PBE run on orthorhombic V₃HfSi₄ [Pmm2] finished: N(E) within ~0.2 eV of E_F = 0.625 states/eV per atom